Formula & Case & Functional & Remark & Shortest Al–Al bond length [angstrom] & max. Al-Al bond distance [angstrom] & Distance from surface Al to the bonded F atom of the adsorbate [angstrom] \\
\hline
clean Al(111) surface & surface Al atom (bonded to 6 Al, and to F of the adsorbate; 0.4 Å above the adsorbate-free surface's top heavy atom) beside reacted hexafluorobutadiene (split into 2 × F (on Al) and C4F4 (on Al)), coverage 0.91 per nm² & r2SCAN+rVV10 & other products may be lower & 2.78 & 2.90 & 1.67 \\